Simulation summary

At the hybrid DFT (HSE06) level, monoclinic Cs2PuBrCl5 [Cm, no. 8] (remark: doubtful: it includes the strain energy of another functional's geometry) shows a formation energy referenced to the P-3m1 phases of Cs2PuCl6 and Cs2PuBr6 of 1.812 meV atom⁻¹.